- platinum lead hydride (PtPbH6) (space group R-3m): GGA-PBEsol mean electron effective mass 0.34 electron masses
- lanthanum yttrium lutetium oxide (LaY2Lu3O9) (space group Cm): r²SCAN mean electron effective mass 1.09 electron masses
- Pb2CN2Cl2 (space group C2/m): HSE mean electron effective mass 0.66 electron masses
- Se2S (space group P2_1): rev-vdW-DF2 mean electron effective mass 0.38 electron masses
- CH4 (methane) (space group I-43m), 1.5 GPa: DFT-LDA mean electron effective mass 0.63 electron masses
- C6H9TlF3NO (space group P2_1/c): HSE06+D3(BJ) (remark: doubtful) mean electron effective mass 7.69 electron masses
- N-Nb2O5 (space group C2/m), -3.6% biaxial strain in the (001) plane, other dimensions held: BEEF-vdW mean electron effective mass 0.83 electron masses [experiment: Nb2O5 (α): electron mass 4 m_e (oxygen-deficient, n-type, Seebeck effect)]
- PbGeO3 (lead metagermanate) (space group Pmmn): SCAN mean electron effective mass 0.42 electron masses